First-principles data

- Ga4NiCoSc2 (space group Amm2): r2SCAN elastic constant (C44) 40.3 GPa, elastic constant (C55) 77.5 GPa, elastic constant (C66) 105 GPa
- hexagonal FeCuO2: r2SCAN+U elastic constant (C11) 221 GPa, elastic constant (C12) 82.8 GPa, elastic constant (C13) 120 GPa, elastic constant (C33) 465 GPa, elastic constant (C44) 25.1 GPa
- InPt3La2Si4 (space group P-4m2): r2SCAN elastic constant (C11) 207 GPa, elastic constant (C12) 86.1 GPa, elastic constant (C13) 104 GPa, elastic constant (C33) 204 GPa, elastic constant (C44) 69.8 GPa, elastic constant (C66) 49.8 GPa
- BiLa6As3Te2 (space group C2/m): r2SCAN+rVV10 elastic constant (C46) -10.3 GPa
- ScGaO3 (space group Pnma): r2SCAN elastic constant (C11) 434 GPa, elastic constant (C12) 162 GPa, elastic constant (C13) 145 GPa, elastic constant (C22) 244 GPa, elastic constant (C23) 142 GPa, elastic constant (C33) 361 GPa
- CoBiBaO4 (space group P-1): r2SCAN+U elastic constant (C24) -3.5 GPa, elastic constant (C25) -6.7 GPa, elastic constant (C26) -3.6 GPa, elastic constant (C34) -8.7 GPa, elastic constant (C35) -5.7 GPa, elastic constant (C36) 4.3 GPa
- RuCa2O4 (space group Pbca): r2SCAN elastic constant (C44) 58.4 GPa, elastic constant (C55) 67.8 GPa, elastic constant (C66) 79.6 GPa
- C9H11N3O2 (space group Cc): r2SCAN+rVV10 elastic constant (C44) 8.8 GPa, elastic constant (C55) 7.5 GPa, elastic constant (C66) 5.6 GPa, elastic constant (C15) -0.2 GPa, elastic constant (C25) -1.8 GPa, elastic constant (C35) -2.9 GPa
- UNd2Se5 (space group Pnma): r2SCAN+rVV10 elastic constant (C11) 95.6 GPa, elastic constant (C12) 52.4 GPa, elastic constant (C13) 42.1 GPa, elastic constant (C22) 132 GPa, elastic constant (C23) 47.1 GPa, elastic constant (C33) 117 GPa
- InNi2Tm2 (space group Cmmm): r2SCAN elastic constant (C44) 46.9 GPa, elastic constant (C55) 55.4 GPa, elastic constant (C66) 62.8 GPa
- CoCuP2O7 (space group P1): r2SCAN+U elastic constant (C44) 68.4 GPa, elastic constant (C55) 52.0 GPa, elastic constant (C66) 72.6 GPa, elastic constant (C14) -6.3 GPa, elastic constant (C15) 30.8 GPa, elastic constant (C16) 25.4 GPa
- C34H44 (space group P-1): r2SCAN+rVV10 elastic constant (C24) 1.5 GPa, elastic constant (C25) 0.1 GPa, elastic constant (C26) 2.5 GPa, elastic constant (C34) 0.3 GPa, elastic constant (C35) 2.5 GPa, elastic constant (C36) 2.0 GPa